When Ba2Pd (P63mc) is calculated with r2SCAN+rVV10, the Im ε_inter at ħω = 3 eV is 6.3 and the Im ε_inter at ħω = 5 eV is 2.5. We ran r2SCAN+rVV10 on orthorhombic BaCuBi3 (Pmn2_1, no. 31) and found that its Im ε_inter at ħω = 0.5 eV is 64, its Im ε_inter at ħω = 0.75 eV is 50, its Im ε_inter at ħω = 1 eV is 40, its Im ε_inter at ħω = 1.25 eV is 36, its Im ε_inter at ħω = 1.5 eV is 24 and its Im ε_inter at ħω = 2 eV is 17. We ran r2SCAN meta-GGA on D023 Pd3Tl and found that its Im ε_inter at ħω = 3 eV is 10 and its Im ε_inter at ħω = 5 eV is 6.1. We ran r2SCAN meta-GGA on Zr5PdZn4 (P4/mmm) and found that its Im ε_inter at ħω = 3 eV is 13 and its Im ε_inter at ħω = 5 eV is 7.9. We ran r2SCAN meta-GGA on YbGa2H2 (P-3m1) and found that its Im ε_inter at ħω = 0.5 eV is 23, its Im ε_inter at ħω = 0.75 eV is 20, its Im ε_inter at ħω = 1 eV is 17, its Im ε_inter at ħω = 1.25 eV is 11, its Im ε_inter at ħω = 1.5 eV is 10 and its Im ε_inter at ħω = 2 eV is 14. We ran r2SCAN meta-GGA on tetragonal Sc3TiRh4 (P4/mmm, no. 123) and found that its Im ε_inter at ħω = 0.5 eV is 88, its Im ε_inter at ħω = 0.75 eV is 52, its Im ε_inter at ħω = 1 eV is 31, its Im ε_inter at ħω = 1.25 eV is 22, its Im ε_inter at ħω = 1.5 eV is 18 and its Im ε_inter at ħω = 2 eV is 12. When tetragonal YRh2B2 (I4/mmm, no. 139) is calculated with r2SCAN meta-GGA, the Im ε_inter at ħω = 0.5 eV is 14, the Im ε_inter at ħω = 0.75 eV is 17, the Im ε_inter at ħω = 1 eV is 19, the Im ε_inter at ħω = 1.25 eV is 19, the Im ε_inter at ħω = 1.5 eV is 13 and the Im ε_inter at ħω = 2 eV is 15. We ran r2SCAN meta-GGA on tetragonal Y2RuSn (P4/mmm, no. 123) and found that its Im ε_inter at ħω = 0.5 eV is 34, its Im ε_inter at ħω = 0.75 eV is 25, its Im ε_inter at ħω = 1 eV is 33, its Im ε_inter at ħω = 1.25 eV is 32, its Im ε_inter at ħω = 1.5 eV is 25 and its Im ε_inter at ħω = 2 eV is 23.